## O$_{3}$(ads) on clean Ru(10$\bar{1}$0), molecularly adsorbed at 1.09 per nm²
vdW-DF2 results
remark: at best metastable, as a reacted form is lower in r2SCAN+rVV10
shortest bond from adsorbate O to surface Ru: 1.91 angstrom